{"compound": "TaNbGaB", "space_group": "Cm", "method": "HSE06", "near-Fermi-level density of states (DOS, window half-width ≈ 0.4 eV) [states/eV per atom]": 0.270, "highest zone-center phonon frequency of the computed cell [1/cm]": 731.1}
{"compound": "TiMoVCrC2", "space_group": "P4mm", "method": "HSEsol", "min. optical phonon freq. at Γ (imag. as negative) [1/cm]": 168.7}
{"compound": "Rb2Mg2H4ClF", "space_group": "I4/mmm", "method": "r2SCAN+D4", "ε(0)": 12.2}
{"compound": "potassium aurate(III) (KAuO2)", "space_group": "Cmcm", "method": "PBEsol", "computed direct band gap [eV]": 1.977}
{"compound": "SnZn4Te5", "space_group": "Imm2", "method": "PBEsol", "cell volume per atom [A^3/atom]": 30.5}
{"compound": "BaLaCuS3", "space_group": "Cmcm", "method": "r²SCAN", "harmonic mean of the directional hole effective masses [m₀]": 0.857}
{"compound": "Al4HfTiO10", "space_group": "Amm2", "method": "r2SCAN+D3(BJ)-ATM", "E_form [eV atom⁻¹]": -3.37}
{"compound": "Pb4SnSTe4", "space_group": "R-3m", "system": "+2% equibiaxial strain in (10-10)", "method": "GW (G0W0 from r2SCAN)", "computed direct band gap [eV]": 0.680}